* CH3F adsorbed on η2-CuAl(001) terminated by Al and Cu (axes b < c < a): rev-vdW-DF2 minimum adsorbate–surface F–Al distance 2.12 Å, max. C-H bond length (adsorbate) 1.10 Å, intra-adsorbate C–F bond length 1.45 Å